## single Cu adatom on Cu(111) at an N coverage of 0.25 ML
r2SCAN+rVV10 results
remark: the added element's arrangement is assumed
d(ad–N), shortest, most stable site: 1.86 angstrom
elevation above the unadsorbed surface's outermost atom at the energetically lowest site: 0.73 angstrom
Bader charge in the ground-state adsorption site: 0.67 e
magnitude of the adatom's Hirshfeld magnetic moment (spin only) at the lowest-energy site: 0.00 Bohr magnetons

## a single Ir adatom on bare AlN(10-10)
r2SCAN+rVV10 results
d(ad–N), shortest, most stable site: 2.06 angstrom
elevation above the unadsorbed surface's outermost atom at the energetically lowest site: 1.50 angstrom
Bader charge in the ground-state adsorption site: -0.53 e
magnitude of the adatom's Hirshfeld magnetic moment (spin only) at the lowest-energy site: 0.85 Bohr magnetons

## individual C atom on an uncovered GaN(10-10) substrate
r2SCAN+rVV10 results
nearest-neighbour distance to N at the saddle point for the most facile hop: 1.28 angstrom
transition-state height above the clean surface's topmost atom, for the lowest-barrier hop: -0.02 angstrom
Bader charge at the transition state for the most favourable hop: 0.44 e
absolute Hirshfeld spin moment of the adatom at the saddle point of the easiest hop: 0.00 Bohr magnetons